At the LAK level, Al₃GaN₃As (space group Cm) (under 8 GPa pressure) shows a D(E) averaged from about 0.2 eV below to about 0.2 eV above E_F of 0.047 states/eV per atom.
According to HSE06, ordered In₀.₇₅Al₀.₂₅P₀.₂₅As₀.₇₅ (space group Pmm2) (under 2 GPa pressure) has a calculated energy band gap of 1.20 eV.
At the rVV10 level, AsCl2Br (space group P1) (at 4 GPa) (remark: without LO-TO splitting) shows a maximum zone-center phonon frequency (no LO-TO splitting) of 316 cm-1.
At the r²SCAN level, Rh₃P₂ (space group P4̄m2) shows an atomic volume of 13.9 Å³ per atom.
At the MACE-MPA-0 (machine-learned potential) level, V₃Ta₂ (space group Fmmm) shows a formation energy of 0.05 eV atom⁻¹.
At the PBEsol level, Ga₇P₅Sb₂ (space group R3m) (remark: without LO-TO splitting) shows a maximum zone-center phonon frequency (no LO-TO splitting) of 361 cm-1.
According to OFR2, MoPt (space group Pmma) (+1% uniaxial strain along [001]) has an atomic volume of 15.0 Å³ per atom.
At the HSE06 level, Ni3In2Ge (space group P6/mmm) shows a bulk modulus B_0 of 124 GPa.